* amorphous In-Ga-Zn oxide (In:Ga:Zn = 4:1:1), O atom (neighbours In at 2.10 Å (which has 5 O), In at 2.15 Å (5 O), In at 2.18 Å (4 O); 2.34 Å from the defect) at an O vacancy holding one H (charge -1; as H on metal; the missing O was bonded to 2 In, 1 Ga and 1 Zn; nearest metals Zn at 1.8 Å, In at 1.8 Å, Zn at 2.5 Å, In at 2.7 Å and In at 3.5 Å): HSE06 on r2SCAN geometries (remark: such values missed their lab check; a learned potential made the glass; it may ionize in a larger cell; metals trap two of the electrons, and in HSE06 such forms are almost never as stable as charge +1) nuclear quadrupole coupling constant C_Q of ¹⁷O 6.16 MHz, ηQ 0.20
* InGaZnO₄ quenched into the amorphous state at 3 K ps⁻¹, O atom (bonded to 3 In and 1 Zn; 3.82 Å from the defect) at interstitial H (charge -1; as a hydroxyl; nearest metals In at 2.5 Å, Zn at 2.6 Å, In at 2.6 Å, Ga at 2.8 Å and Zn at 2.8 Å): LAK on r2SCAN geometries (remark: such values missed their lab check; a learned potential made the glass; it may ionize in a larger cell; metals trap two of the electrons, and in HSE06 such forms are almost never as stable as charge +1) nuclear quadrupole coupling constant C_Q of ¹⁷O 2.04 MHz
* amorphous oxide of In and Zn in the atomic ratio 1:1, O atom (bonded to 1 In and 3 Zn; 3.06 Å from the defect) at interstitial H (charge +1; as a hydroxyl; nearest metals Zn at 2.5 Å, Zn at 2.6 Å, Zn at 2.6 Å, Zn at 2.7 Å and Zn at 2.7 Å): LAK on r2SCAN geometries (remark: such values missed their lab check; a learned potential made the glass; the structure isn't a minimum in HSE06; includes a lasting rearrangement of the glass) nuclear quadrupole coupling constant C_Q of ¹⁷O 1.80 MHz
* amorphous InGaZnO_x (In/Ga/Zn molar ratio 3/1/2), O atom (bonded to 2 In and 2 Zn; 3.55 Å from the defect) at interstitial H (charge -1; as H on metal; nearest metals Ga at 1.7 Å, In at 1.9 Å, Zn at 2.2 Å, Ga at 3.0 Å and In at 3.4 Å): LAK on r2SCAN geometries (remark: such values missed their lab check; a learned potential made the glass; the structure isn't a minimum in HSE06; usually not the lowest form at this charge) nuclear quadrupole coupling constant C_Q of ¹⁷O -0.99 MHz